Calculations on TaNi2Al2Ge in No. 139 with r2SCAN meta-GGA (remark: doubtful: the cell and its end members may not have kept one structure) yield an energy of mixing from TaNi2Al3 and TaNi2Ge3 in the P4/mmm structure of -49.31 meV/atom.
With SCAN, we obtain for Ta2Ni4AlGe5 in No. 139 (remark: doubtful: it includes the strain energy of another functional's geometry) an energy of mixing from TaNi2Al3 and TaNi2Ge3 in the P4/mmm structure of -30.82 meV/atom.